{"compound": "α-cristobalite SiO₂(101) with a single-silanol density of 4.9 nm⁻²", "system": "reaction O-Si(SiCl3)Cl2* + Me2NNH2 → O-Si(SiCl3)Cl(NHNMe2)* + HCl (co-reactant's ligand exchange; following O-H* + Si2Cl6 → O-Si(SiCl3)Cl2* + HCl; the grafted Si is bonded to one O of the surface; SiCl3 = trichlorosilyl), 1.63 nm² cell", "method": "rev-vdW-DF2//r²SCAN+rVV10", "remark": "not checked against measurements", "reactant E_ad (negative for exothermic adsorption) [eV]": -0.92, "E(separated products) − E(separated reactants) [eV]": -0.04, "E(separated products) − E(separated reactants) at the best site found [eV]": -0.15, "energy of the adsorbed products relative to the separated reactants, prior to desorption [eV]": -0.45, "ΔE_des (gaseous product) [eV]": 0.41}